Simulation summary

We ran r²SCAN on interstitial Si in CaGd4O7 [P-1] (remark: with the framework broken) and found that its binding energy of one added Si atom is -4.76 eV. We ran r²SCAN on BaMg9Ag2 [I41/amd] and found that its volume is 24.0 Å³/atom.